Sr3MoO6 in R-3, (21-34) surface, ending in Sr over SrO6, Sr and 2 Mo by r²SCAN => change in distance of the outermost Sr atoms from the slab midplane on relaxation -0.23 angstrom
HfK2H6 in P-62m, point defect K_i by HSE06 => ε(0/+1) − Ev 3.97 eV, Ec − ε(0/+1) 0.91 eV
AlFe3Ge in R-3m, (0001) slab, terminated by a half-occupied layer of Ge over Fe3Al by r²SCAN => work function φ 5.00 eV
Sc6InS4 in Cmcm, (100) surface, ending in Sc6InS4 over Sc6InS4 by r²SCAN => change in distance of the outermost In atoms from the slab midplane on relaxation -0.04 angstrom, change in distance of the outermost S atoms from the slab midplane on relaxation 0.10 angstrom
delafossite CuSmO2, (01-15) slab, terminated by a half-occupied layer of Cu over SmO2, from the bulk band edges by r²SCAN (remark: 4f levels left out) => electron affinity χ 1.68 eV
CoBaF5 in P212121, (100) slab, terminated by F over F (out of CoF), Ba, Co (out of CoF) and F by r2SCAN+U => change in distance of the outermost F atoms from the slab midplane on relaxation 0.20 angstrom
Zr2ScN3 in P-3m1, (10-12) slab, terminated by Zr2ScN3 over Zr2ScN3 by r²SCAN => work function φ 2.02 eV
PbAuF5 in C2/c by r2SCAN+rVV10 => exfoliation energy E_exf with the layer frozen at its bulk geometry 39.4 meV/Å², bulk layer spacing d 5.06 angstrom, shortest interlayer contact 2.75 angstrom
SrLaSbTe in R3m, C on Sb's site, in the growth that favours it most by r2SCAN+rVV10 with HSE06 band edges (remark: further charges may be stable) => formation energy in the 0 charge state with the Fermi level at the valence band maximum 2.23 eV, formation energy in the -1 charge state with the Fermi level at the valence band maximum 2.38 eV
Pb0.867Zn0.133Se in Fm-3m, random alloy by r2SCAN+rVV10 => E_mix 18.4 meV atom⁻¹, regular solution parameter Ω 0.318 eV per shared site, density 7.87 g/cm^3, excess volume relative to Vegard's law 3.0 %
wolframite-type InVO4 in P2/c, Mg on In's site, in the growth that favours it most by r2SCAN with HSE06 band edges (remark: further charges may be stable) => formation energy in the +1 charge state with the Fermi level at the valence band maximum 1.50 eV, formation energy in the -1 charge state with the Fermi level at the valence band maximum 2.56 eV
CdBeTe2 in Pmc21, (010) surface, ending in Te over Be, from the bulk band edges by HSE06 => electron affinity χ 3.29 eV